DFT results

- hexagonal Bi2 Ga1 Ta3 Zr3 (P-62m): AM05 (remark: doubtful: the cell's symmetry or starting geometry may have kept it from a lower structure) formation energy from the elements -0.17 eV atom⁻¹
- monoclinic Al4 Ga1 In3 N2 P6 (Cm): r2SCAN formation energy from the elements -0.38 eV atom⁻¹
- rhombohedral Al1 B6 N4 P3 (R3m): HSE06 (remark: doubtful: it includes the strain energy of another functional's geometry) formation energy from the elements -0.50 eV atom⁻¹
- Cu2ZnSiSe2Te2 (C2): PBEsol+D3(BJ) (remark: doubtful: it includes the strain energy of another functional's geometry) formation energy from the elements -0.06 eV atom⁻¹
- Sr2PtAuAl12 (I4/mmm): PET-MAD-S 1.6 (machine-learned potential) formation energy from the elements -0.44 eV atom⁻¹
- orthorhombic Ge2 Zn2 Zr1 (Cmcm): r2SCAN formation energy from the elements -0.35 eV atom⁻¹
- Hf2Zr2SO5 (P1): MS-PBEl (remark: doubtful: it includes the strain energy of another functional's geometry) formation energy from the elements -2.61 eV atom⁻¹
- In5Ga2As7 (R3m): PET-OMat-S (machine-learned potential) formation energy from the elements -0.24 eV atom⁻¹